First-principles data

| crystal | space group | case | theory | electronic density of states near the Fermi level (within about 0.2 eV) [states/eV per atom] | spin polarization P close to the Fermi level [%] | highest spin moment of any atom [μB] |
|---|---|---|---|---|---|---|
| CrNi6Sb | P4/mmm | +1.6% uniaxial strain along [110] | r²SCAN-L | 0.947 | 37.90 | 2.272 |